Calculated properties

HSE06-D3(BJ) on r²SCAN+rVV10 geometries gives single CO₂ on free-standing 1L 1H-MoS₂ (one molecule) with a one-ring hole of three Mo and three S columns (remark: r2SCAN+rVV10 missed its lab check on the few such cases measured; the empty sheet may be in a higher spin state; one such state, which may not be the lowest) an energy relative to the free gas when chemisorbed of -3.35 eV.
RPBE-D3(0) on r²SCAN+rVV10 geometries gives the system of one Ar atom and an unsupported 1H-MoSe₂ monolayer with one vacant Se site in its upper face (remark: r2SCAN+rVV10 missed its lab check on the few such cases measured; bonds of the sheet break open; new bonds form within the sheet; partly strain, at r2SCAN+rVV10's lattice constant) a ΔETS for permeation (vs. free gas) of 8.48 eV and an activation energy Ea for passing through the sheet, starting from the upper-side physisorption well of 8.62 eV.
RPBE-D3(0) on r²SCAN+rVV10 geometries predicts that one H2 molecule on free-standing graphene with a divacancy rebuilt as three pentagons and three heptagons (remark: r2SCAN+rVV10 missed its lab check on the few such cases measured; one such state, which may not be the lowest) has a ΔE for dissociative chemisorption from the free gas of -0.16 eV.
r²SCAN+rVV10 gives one He atom on free-standing pristine monolayer 1H-MoTe2 (remark: r2SCAN+rVV10 missed its lab check on the few such cases measured) a ΔETS for permeation (vs. free gas) of 3.76 eV, a physisorption energy E_phys (negative if exothermic) of -0.009 eV, an energy of the local minimum inside the opening referenced to the gas-phase species of 3.16 eV, an Ea for membrane permeation (from the physisorbed state) of 3.77 eV and a ΔE‡ (in-pore well → highest point of the path through) of 0.61 eV.
rev-vdW-DF2 on r²SCAN+rVV10 geometries gives one HF molecule on a free-standing h-BN sheet one atomic layer thick with a hole made by removing one N atom and its three nearest neighbours, its 6 edge atoms each bearing a single H (remark: r2SCAN+rVV10 missed its lab check on the few such cases measured; partly strain, at r2SCAN+rVV10's lattice constant) a ΔETS for permeation (vs. free gas) of 0.127 eV and an Ea for membrane permeation (from the physisorbed state) of 0.48 eV.